Crystal & Space group & System & Theory & Remark & Result \\
\hline
TiPtSiGe & Pmn21 & (100) surface, 3.6 Å film & PBE & - & mean nearest-neighbor separation 2.406 angstrom; film thickness measured between the outermost atomic centers 2.553 angstrom; separation of the closest pair of atoms 2.330 angstrom \\
orthorhombic BaSi(001) & Cmcm, No. 63 & thickness t = 4.1 Å & PBEsol & - & mean nearest-neighbor separation 2.814 angstrom; film thickness measured between the outermost atomic centers 2.544 angstrom; separation of the closest pair of atoms 2.292 angstrom \\
wurtzite InSb(11$\bar{2}$0) & - & thickness t = 11.7 Å & PBE & - & mean nearest-neighbor separation 2.852 angstrom; film thickness measured between the outermost atomic centers 9.850 angstrom; separation of the closest pair of atoms 2.826 angstrom \\
rutile GeO2 & P42/mnm & (001) surface, 8.7 Å film & PBEsol & - & mean nearest-neighbor separation 1.831 angstrom; film thickness measured between the outermost atomic centers 7.589 angstrom; separation of the closest pair of atoms 1.804 angstrom \\
trigonal CdZn$_{3}$S$_{2}$Se$_{2}$(11$\bar{2}$0) & P3m1, No. 156 & thickness t = 4.0 Å & PBE & - & mean nearest-neighbor separation 2.345 angstrom; film thickness measured between the outermost atomic centers 2.849 angstrom; separation of the closest pair of atoms 2.262 angstrom \\
tetragonal Pb$_{4}$CdTe$_{5}$(110) & I4/m, No. 87 & thickness t = 7.1 Å & r2SCAN & - & mean nearest-neighbor separation 2.944 angstrom; film thickness measured between the outermost atomic centers 5.255 angstrom; separation of the closest pair of atoms 2.800 angstrom \\
trigonal MgCdTe$_{2}$(11$\bar{2}$0) & P3m1, No. 156 & thickness t = 9.3 Å & PBE & - & mean nearest-neighbor separation 2.782 angstrom; film thickness measured between the outermost atomic centers 7.461 angstrom; separation of the closest pair of atoms 2.744 angstrom \\
orthorhombic HfMoSi(001) & Pnma, No. 62 & thickness t = 4.1 Å & PBE & - & mean nearest-neighbor separation 2.589 angstrom; film thickness measured between the outermost atomic centers 2.414 angstrom; separation of the closest pair of atoms 2.506 angstrom \\
rhombohedral KYS$_{2}$(11$\bar{2}$0) & R$\bar{3}$m, No. 166 & thickness t = 4.1 Å & r2SCAN & - & mean nearest-neighbor separation 2.736 angstrom; film thickness measured between the outermost atomic centers 2.363 angstrom; separation of the closest pair of atoms 2.582 angstrom \\
AuCu2Al & Pmmm & (110) surface, 6.6 Å film & PBEsol & - & mean nearest-neighbor separation 2.571 angstrom; film thickness measured between the outermost atomic centers 4.580 angstrom; separation of the closest pair of atoms 2.508 angstrom \\
ZrTiSi4 & Amm2 & (010) surface, 7.2 Å film & PBEsol & - & mean nearest-neighbor separation 2.492 angstrom; film thickness measured between the outermost atomic centers 5.939 angstrom; separation of the closest pair of atoms 2.379 angstrom \\
hexagonal PtPdSi(10$\bar{1}$0) & P$\bar{6}$2m, No. 189 & thickness t = 22.4 Å & PBE & - & mean nearest-neighbor separation 2.442 angstrom; film thickness measured between the outermost atomic centers 20.88 angstrom; separation of the closest pair of atoms 2.352 angstrom \\
rock-salt LuSe & Fm-3m & (110) surface, 4.0 Å film & PBE & - & mean nearest-neighbor separation 2.688 angstrom; film thickness measured between the outermost atomic centers 2.519 angstrom; separation of the closest pair of atoms 2.688 angstrom \\
HfS3 & P21/m & sheet, 1 layer & PBE+D3(BJ) & - & mean nearest-neighbor separation 2.334 angstrom; thickness d from the bottommost to the topmost atom 5.866 angstrom; lattice constant a 3.573 angstrom; unit-cell parameter b 5.060 angstrom \\
orthorhombic PbSnO$_{2}$(110) & Imma, No. 74 & thickness t = 3.9 Å & PBE & - & mean nearest-neighbor separation 2.145 angstrom; film thickness measured between the outermost atomic centers 2.103 angstrom; separation of the closest pair of atoms 2.094 angstrom \\
tetragonal CuO(101) & P4$_{2}$/mmc, No. 131 & thickness t = 10.3 Å & PBE & - & mean nearest-neighbor separation 1.900 angstrom; film thickness measured between the outermost atomic centers 8.748 angstrom; separation of the closest pair of atoms 1.846 angstrom \\
cubic SrF$_{2}$(110) & - & thickness t = 4.1 Å & r2SCAN & - & mean nearest-neighbor separation 2.383 angstrom; film thickness measured between the outermost atomic centers 2.086 angstrom; separation of the closest pair of atoms 2.383 angstrom \\
GaAlN2 & P3m1 & (11-20) surface, 4.7 Å film & PBEsol & - & mean nearest-neighbor separation 1.846 angstrom; film thickness measured between the outermost atomic centers 3.274 angstrom; separation of the closest pair of atoms 1.788 angstrom \\
orthorhombic Ga(010) & Cmce, No. 64 & thickness t = 3.8 Å & PBEsol & - & mean nearest-neighbor separation 2.663 angstrom; film thickness measured between the outermost atomic centers 1.427 angstrom; separation of the closest pair of atoms 2.663 angstrom \\
Si3C & P3m1 & (11-20) surface, 5.1 Å film & PBE & - & mean nearest-neighbor separation 1.979 angstrom; film thickness measured between the outermost atomic centers 4.380 angstrom; separation of the closest pair of atoms 1.804 angstrom \\
ZrTaS4 & P2/m & sheet, 2 layers & PBE+D3(BJ) & - & mean nearest-neighbor separation 2.485 angstrom; thickness d from the bottommost to the topmost atom 8.818 angstrom; average interlayer distance d 5.765 angstrom \\
tetragonal LaB$_{5}$P(110) & P4mm, No. 99 & thickness t = 8.9 Å & PBE & - & mean nearest-neighbor separation 1.867 angstrom; film thickness measured between the outermost atomic centers 7.446 angstrom; separation of the closest pair of atoms 1.626 angstrom \\
GaAl2P3 & P3m1 & (11-20) surface, 7.7 Å film & LDA & - & mean nearest-neighbor separation 2.315 angstrom; film thickness measured between the outermost atomic centers 6.171 angstrom; separation of the closest pair of atoms 2.299 angstrom \\
CuTe2Cl & P21/c & sheet, 2 layers & PBE+D3(BJ) & - & mean nearest-neighbor separation 2.433 angstrom; thickness d from the bottommost to the topmost atom 8.188 angstrom; average interlayer distance d 5.299 angstrom \\
rhombohedral TaS$_{2}$ & R$\bar{3}$m, No. 166 & sheet, 1L nanosheet & PBE+D3(BJ) & - & mean nearest-neighbor separation 2.471 angstrom; thickness d from the bottommost to the topmost atom 3.086 angstrom; lattice constant a 3.342 angstrom \\
tetragonal In$_{3}$P$_{2}$As(100) & I$\bar{4}$m2, No. 119 & thickness t = 6.4 Å & PBE & - & mean nearest-neighbor separation 2.588 angstrom; film thickness measured between the outermost atomic centers 4.885 angstrom; separation of the closest pair of atoms 2.553 angstrom \\
Ag & C2/m & (100) surface, 8.8 Å film & PBE & - & mean nearest-neighbor separation 2.861 angstrom; film thickness measured between the outermost atomic centers 7.120 angstrom; separation of the closest pair of atoms 2.858 angstrom \\
Mo$_{3}$SeS$_{5}$ & - & sheet & PBE & - & mean nearest-neighbor separation 2.426 angstrom; thickness d from the bottommost to the topmost atom 3.290 angstrom; lattice constant a 5.550 angstrom; average distance between S and its 3 nearest neighbours 2.412 angstrom; average distance between Se and its 3 nearest neighbours 2.543 angstrom \\
hexagonal YNbN$_{2}$S(11$\bar{2}$0) & P$\bar{6}$m2, No. 187 & thickness t = 3.6 Å & PBEsol & - & mean nearest-neighbor separation 2.086 angstrom; film thickness measured between the outermost atomic centers 5.021 angstrom; separation of the closest pair of atoms 1.859 angstrom \\
tetragonal Mn$_{2}$Sb(100) & P4/nmm, No. 129 & thickness t = 7.7 Å & PBEsol & not the ground state & mean nearest-neighbor separation 2.587 angstrom; film thickness measured between the outermost atomic centers 6.466 angstrom; separation of the closest pair of atoms 2.560 angstrom \\
trigonal AlWRu(11$\bar{2}$0) & P3m1, No. 156 & thickness t = 7.1 Å & PBE & - & mean nearest-neighbor separation 2.564 angstrom; film thickness measured between the outermost atomic centers 5.666 angstrom; separation of the closest pair of atoms 2.496 angstrom \\
WMoO6 & Pmc21 & sheet, 1 layer & rVV10 & - & mean nearest-neighbor separation 1.791 angstrom; thickness d from the bottommost to the topmost atom 6.443 angstrom; lattice constant a 3.732 angstrom; unit-cell parameter b 3.856 angstrom \\